Crystal	Space group	Method	Electronic density of states near the Fermi level (within about 0.4 eV) [states/eV per atom]
SbB5N6	Amm2	GFN1-xTB (tight binding)	0.289
ordered W0.5Mo0.5Al5	P312	DFT (r2SCAN)	0.167